[r2SCAN+rVV10] Mg at the coincidence interface of Cu(111) with two sheets of graphene, a single solute atom per 0.66 nm², 12:13 in-plane cell ratio, misoriented by 16.1°, graphene strained -1.5%/-1.5% (remark: the same calculation in r2SCAN missed its lab check; an idealized interface, with no sites tried inside the graphene): Rice-Wang change in work of separation per solute atom, solute on the Cu fracture surface (negative if embrittling) = -0.15 eV, change in ideal work of separation per area, solute remaining on the Cu surface = -0.04 J m⁻²
[r²SCAN] interstitial fluorine at the (131) twin boundary in C54 TiSi₂, one impurity atom per 0.73 nm², a being the shortest cell edge and c the longest (remark: not checked against measurements): Rice-Wang ΔW_sep per solute, most favorable free-surface site on either side of the fracture (< 0 embrittling) = -3.62 eV, solute-induced change in work of separation, with the solute at its most stable site on either fracture surface = -0.79 J m⁻², E(solute at its most stable site on either fracture surface) − E(solute on an interstitial site in bulk TiSi₂) = -4.63 eV
[GGA-PBEsol] substitutional Ti on the Al site at the Σ3 (112)[11̄0] symmetric tilt grain boundary of CsCl-type IrAl, one solute per 0.88 nm² of boundary area (remark: not checked against measurements): change in Griffith work of interfacial separation per solute atom (Rice-Wang, negative if embrittling), solute kept at the site where cleavage finds it = 0.41 eV
[r²SCAN] Mn at the Σ7 (21-30)[0001] symmetric tilt grain boundary in hcp Ru, one solute atom per 0.61 nm² (remark: only its sign was checked against measurements; the host has moments that may be an artifact): change in Griffith work of interfacial separation per solute atom (Rice-Wang, negative if embrittling), solute kept at the site where cleavage finds it = -0.29 eV, ΔW_sep per unit area, no solute redistribution after cleavage = -0.08 J m⁻²
[r²SCAN] Cl substituting for Ni at the metastable form of the coincidence interface of NiAl(110) with N-terminated wurtzite AlN(000-1), one impurity atom per 0.93 nm², near-coincidence match of 8:11 surface cells, in-plane rotation 12.4°, misfit accommodated by straining AlN 3.7% and -2.7% (remark: this method missed its lab check; an idealized interface, with no sites tried inside the AlN; the clean interface may be only metastable; the conductor would break within itself first; the fracture surfaces are metastable): Rice-Wang embrittlement energy per solute atom, signed negative for embrittlers and positive for cohesion enhancers, solute ending up on the NiAl fracture surface = -2.98 eV, ΔW_sep (solute on the NiAl fracture surface) = -0.51 J m⁻²
[GGA-PBEsol] Nb-doped Σ13 (510)[001] symmetric tilt grain boundary in bcc Mo, one solute per 0.76 nm² of boundary area (remark: only its sign in r2SCAN was checked against measurements): Rice-Wang ΔW_sep per solute, most favorable free-surface site on either side of the fracture (< 0 embrittling) = 0.33 eV
[r²SCAN] aluminum at the coincidence interface of copper (111) with silicon-terminated 3C-SiC(111), one impurity atom per 0.72 nm², near-coincidence match of 13:9 surface cells, in-plane rotation 13.9°, misfit accommodated by straining SiC -1.4% and -1.4% (remark: this method missed its lab check; an idealized interface, with no sites tried inside the SiC; the conductor would break within itself first): Rice-Wang change in work of separation per solute atom, solute on the Cu fracture surface (negative if embrittling) = -0.20 eV, change in ideal work of separation per area, solute remaining on the Cu surface = -0.04 J m⁻²
[RPBE] N solute at the Σ13 (320)/[001] symmetrical tilt grain boundary of fcc Cu, one solute per 0.69 nm² of boundary area (remark: only its sign in r2SCAN was checked against measurements): change in Griffith work of interfacial separation per solute atom (Rice-Wang, negative if embrittling), solute kept at the site where cleavage finds it = -0.29 eV